Computed values

We ran HSE06 on Hf on Mo's site beside an adatom of H in free-standing monolayer 2H-MoS2 and found that its most stable charge with Fermi level in mid gap is -1 e, its highest stable charge is 0.00 e and its lowest stable charge is -1 e.